Computed values

PET-MAD-S 1.6 (machine-learned potential) predicts that CuAu-ordered InGaSb2 [P-4m2] (-3% biaxial strain in the (110) plane) has a volume of 30.9 Å³ per atom. PET-OMat-S (machine-learned potential) gives LaGa3Te4 [I422] an energy of formation of -0.57 eV per atom.